crystal, symmetry, system, lab value, method, remark, result
chalcopyrite magnesium silicon diphosphide, -, "gap: HSE06, wavelength: 589, thickness: 500", "band gap = 2.03 eV (chalcopyrite, 298 K, pseudodirect, E perpendicular to c, photoconductivity)", HSE06 (with r2SCAN's spin-orbit coupling added), -, calculated band gap with SOC 1.96 eV; calculated Eg^dir − Eg (with SOC) 0.00 eV
CuTa2S4, Pmc21, -, -, r2SCAN meta-GGA, with most of the surface rearranged, Wulff-shape surface energy Σγ_hkl A_hkl/ΣA_hkl 0.84 J/m²; Wulff area fraction of the main facet family 37 %; flatness of the equilibrium crystal habit 1.77; elongation of the crystal's equilibrium form 1.13; sphericity of the equilibrium crystal shape 0.88; E_form (5 nm NP) -0.958 eV/atom
bixbyite In2O3, Ia-3, -, "band gap = 2.8 eV (cubic, direct), band gap = 2.9 eV (cubic bixbyite, indirect), density = 7.18 g/cm³ (bcc)", r2SCANh, -, calculated smallest direct gap 2.49 eV; calculated band gap with SOC 2.49 eV; density 7.11 g/cm3; energy relative to competing phases -537 meV atom⁻¹
(010)-oriented SnVO4 surface, Cmmm, slab: large, -, the study of adsorption in HSE06+D4 (starting from r2SCAN's structures), -, adsorption energy ΔE_O calculated with HSE06+D4 3.59 eV